Simulation summary

With HSE06 hybrid DFT, we obtain for Ag4IBrCl2 (I-4) a calculated energy band gap of 2.49 eV.